First-principles data

[r²SCAN ΔSCF on r²SCAN+rVV10 geometries] a-InGaZnO4 functionalized with OH at 6.9 groups/nm², O atom (bonded to H and C, and to Ga of the surface; donating an H bond to O) of intact adsorbed EtOH, coverage 0.86 per nm² (remark: not checked against measurements; one small patch, and a learned potential made the glass; the surface is metastable, as it has a lower form): core-level O 1s binding-energy shift (relative to O bonded to H and C in gaseous EtOH) = -1.26 eV, initial-state part of the O 1s shift (relative to O bonded to H and C in gaseous EtOH) = 0.76 eV, final-state (screening) part of the O 1s shift (relative to O bonded to H and C in gaseous EtOH) = -2.02 eV